Simulation summary

crystal & symmetry & method & result & experiment \\
\hline
La$_2$MgPt$_4$Zn$_3$ & P$\bar{4}$m2, No. 115 & r²SCAN & V/N 20 Å^3/atom & - \\
Ca$_2$Ag$_3$Zn$_4$In & P$\bar{4}$m2, No. 115 & r²SCAN & In NQCC (absolute value) 120 MHz; highest-frequency In NQR line 20.1 MHz & - \\
CdI2-type MnI$_2$ & - & r2SCAN+U+rVV10 & largest spin magnetic moment in an atom-centered sphere 4.63 Bohr magnetons & ordered moment = 4.6 μB (CdI2 type, for Mn, helimagnetic phase) \\
La5Al2Se2 & Cmce & r2SCAN+rVV10 & Al–Al nearest-neighbor distance 2.66 angstrom; La–Se nearest-neighbor distance 3.07 angstrom & - \\
Fe$_4$Pt$_5$Zn & P4/mmm, No. 123 & r²SCAN & Fermi-level density of states 0.54 per eV per atom & - \\
SrLa$_3$Cu$_4$O$_{10}$ & Pm, No. 6 & r²SCAN & Cu–O nearest-neighbor distance 1.85 angstrom; La–O nearest-neighbor distance 2.46 angstrom; Sr–O nearest-neighbor distance 2.57 angstrom & - \\
Cs$_2$LiBi & Cmcm, No. 63 & r2SCAN+rVV10 & c-axis hole effective mass 2.2 m₀; effective mass of holes in the a direction 4.8 m₀; hole effective mass along [010] 7.1 m₀ & - \\
RbAgLaBr$_5$ & C2/c, No. 15 & r2SCAN+rVV10 & conduction-band effective mass at 6° from the c axis 41 m₀ & - \\
Zr$_4$Al$_2$S & C2/m, No. 12 & r²SCAN & Re ε$_r$ at 633 nm wavelength 2.3; imaginary dielectric function ε$_2$(633 nm) 19 & - \\
Pd3AgGa2 & P4/mmm & r²SCAN & Pd-4d N(E$_F$) per eV per Pd atom 0.23; Ag-4d N(E$_F$) per eV per Ag atom 0.047; Ga-4s N(E$_F$) per eV per Ga atom 0.067; Ga-4p N(E$_F$) per eV per Ga atom 0.31 & - \\
HgZnSe$_2$ & I$\bar{4}$2d, No. 122 & r2SCAN+rVV10 shifted to the HSE06 gap & n$_∞$ 2.83; ε$_{inf}$ 8.03; refractive index at a wavelength of 589 nm 2.98; Δn(λ → ∞) 0.051; Δn at 589 nm 0.084; direct-transition absorption onset at α = 1 × 10⁴ cm⁻¹ 1.06 eV & - \\
(NO$_2$)$_2$(S$_3$O$_{10}$) & Cc, No. 9 & r2SCAN+rVV10 & convex hull distance ΔE$_{hull}$ 0.0 meV/atom; E$_{coh}$ per atom 3.95 eV per atom; density ρ 2.32 g/cm3 & - \\